DFT results

Formula  Space group  Functional  DMC correction to the cohesive energy [eV/atom]
Ca4SrO5  I4/m  diffusion Monte Carlo on cohesion (with LDA's fixed nodes, against r2SCAN)  -0.19
MgKP  P4/nmm  diffusion Monte Carlo on cohesion (with LDA's fixed nodes, against r2SCAN+rVV10)  -0.16
ZrBr4  P2/c  diffusion Monte Carlo on cohesion (with LDA's fixed nodes, against r2SCAN+rVV10)  -0.02
Si2O3I2  P321  diffusion Monte Carlo on cohesion (with LDA's fixed nodes, against r2SCAN+rVV10)  0.01